DFT results

When Cs2AgPS4 in C2 is calculated with DD-r2SCANH with spin-orbit coupling, the DD-r²SCANH direct–fundamental gap difference Eg,dir − Eg is 0.14 eV. When Cs2SiP2 in Ibam is calculated with DD-r2SCANH with spin-orbit coupling, the DD-r²SCANH direct–fundamental gap difference Eg,dir − Eg is 0.27 eV. We ran DD-r2SCANH with spin-orbit coupling on Cs2HgF4 in I4/mmm and found that its DD-r²SCANH direct–fundamental gap difference Eg,dir − Eg is 1.50 eV. When silver tetrafluoroaurate in P4/mbm is calculated with DD-r2SCANH with spin-orbit coupling, the DD-r²SCANH direct–fundamental gap difference Eg,dir − Eg is 0.14 eV.